Calculations on an O vacancy that has trapped two H in amorphous In–Zn oxide of composition In:Zn = 1:2 (site mean) with HSE06 + transition-state theory with r2SCAN prefactors (remark: a learned potential made the glass; not checked against measurements; a larger cell would probably lower r2SCAN's barrier at some sites) yield a log10 of the lowest-barrier hop's rate per second (charge 0, from two H on metals to one H on metal and a hydroxyl, at 100 °C) of -1.5.

With DD-PBE0 + transition-state theory with r2SCAN prefactors, we obtain for an O vacancy filled by one H in amorphous In-Hf-Zn oxide, In:Hf:Zn atomic ratio 3:1:2 (site mean) (remark: a learned potential made the glass; not checked against measurements) a log10 of the lowest-barrier hop's rate per second (charge +1, H moves among the metals, at 100 °C) of -2.9, a log10 of the lowest-barrier hop's rate per second (charge +1, H moves among the metals, at 250 °C) of 1.7 and a log10 of the lowest-barrier hop's rate per second (charge +1, H moves among the metals, at 400 °C) of 4.3.

With HSE06 + transition-state theory with r2SCAN prefactors, we obtain for H interstitial defect in amorphous SnO2 (site mean) (remark: a learned potential made the glass; not checked against measurements; only 6 of 18 sites gave a value; in r2SCAN it would probably ionise first at some sites) a log10 of the lowest-barrier hop's rate per second (charge -1, H moves among the metals, at 100 °C) of 2.0, a log10 of the lowest-barrier hop's rate per second (charge -1, H moves among the metals, at 250 °C) of 5.1 and a log10 of the lowest-barrier hop's rate per second (charge -1, H moves among the metals, at 400 °C) of 6.8.

With HSE06 + transition-state theory with r2SCAN prefactors, we obtain for O-site vacancy in amorphous quaternary In–Sn–Zn–O, In:Sn:Zn = 3:1:2 (site mean) (remark: a learned potential made the glass; not checked against measurements; leaves out hops that are too fast for the theory, which lowers the mean) a log10 of the lowest-barrier hop's rate per second (charge +2, the vacancy moves, at 250 °C) of 6.6 and a log10 of the lowest-barrier hop's rate per second (charge +2, the vacancy moves, at 400 °C) of 8.1.

Calculations on two H trapped at one O vacancy in amorphous Ga2O3 (site mean) with HISS + transition-state theory with r2SCAN prefactors (remark: a learned potential made the glass; not checked against measurements) yield a log10 of the lowest-barrier hop's rate per second (charge 0, from two H on metals to one H on metal and a hydroxyl, at 100 °C) of -5.6, a log10 of the lowest-barrier hop's rate per second (charge 0, from two H on metals to one H on metal and a hydroxyl, at 250 °C) of -0.2 and a log10 of the lowest-barrier hop's rate per second (charge 0, from two H on metals to one H on metal and a hydroxyl, at 400 °C) of 2.8.

Calculations on F interstitial in an amorphous In-Ga mixed oxide (In:Ga = 3:1 by moles of metal) (site mean) with DD-PBE0 + transition-state theory with r2SCAN prefactors (remark: a learned potential made the glass; not checked against measurements; a lower hop is often missed; one hop doesn't show how mobile it is) yield a log10 of the lowest-barrier hop's rate per second (charge -1, F moves to another place, at 100 °C) of 0.1, a log10 of the lowest-barrier hop's rate per second (charge -1, F moves to another place, at 250 °C) of 3.7 and a log10 of the lowest-barrier hop's rate per second (charge -1, F moves to another place, at 400 °C) of 5.7.

With HSE06 (relaxed in HSE06) + transition-state theory with r2SCAN prefactors, we obtain for the H2 interstitial in amorphous InGaZnO4 (average over sites adjacent to voids) (remark: a learned potential made the glass; not checked against measurements) a log10 of the lowest-barrier hop's rate per second (charge 0, H2 moves to another place, at 100 °C) of 1.5, a log10 of the lowest-barrier hop's rate per second (charge 0, H2 moves to another place, at 250 °C) of 4.7 and a log10 of the lowest-barrier hop's rate per second (charge 0, H2 moves to another place, at 400 °C) of 6.4.

With HSE06 + transition-state theory with r2SCAN prefactors, we obtain for an O vacancy holding one H in amorphous In-Ga oxide (In:Ga = 2:1) (site mean) (remark: a learned potential made the glass; not checked against measurements; in r2SCAN it would probably ionise first at some sites) a log10 of the lowest-barrier hop's rate per second (charge +1, H moves among the metals, at 100 °C) of -9.4, a log10 of the lowest-barrier hop's rate per second (charge +1, H moves among the metals, at 250 °C) of -2.9 and a log10 of the lowest-barrier hop's rate per second (charge +1, H moves among the metals, at 400 °C) of 0.7.

With DD-PBE0 + transition-state theory with r2SCAN prefactors, we obtain for oxygen interstitial defect in amorphous In-Ga-Zn oxide of metal composition In:Ga:Zn = 10:1:1 (site mean) (remark: a learned potential made the glass; not checked against measurements; it may sooner change its charge at most sites; a lower hop is often missed) a log10 of the lowest-barrier hop's rate per second (charge 0, the O-O bond passes to another pair of O, at 100 °C) of -6.6, a log10 of the lowest-barrier hop's rate per second (charge 0, the O-O bond passes to another pair of O, at 250 °C) of -0.9 and a log10 of the lowest-barrier hop's rate per second (charge 0, the O-O bond passes to another pair of O, at 400 °C) of 2.2.

Calculations on an O vacancy holding one H in amorphous In-Sn oxide (In:Sn = 5:1) (site mean) with HSE06 + transition-state theory with r2SCAN prefactors (remark: a learned potential made the glass; not checked against measurements; in r2SCAN it would probably ionise first at most sites) yield a log10 of the lowest-barrier hop's rate per second (charge +1, H moves among the metals, at 100 °C) of -9.2, a log10 of the lowest-barrier hop's rate per second (charge +1, H moves among the metals, at 250 °C) of -2.8 and a log10 of the lowest-barrier hop's rate per second (charge +1, H moves among the metals, at 400 °C) of 0.8.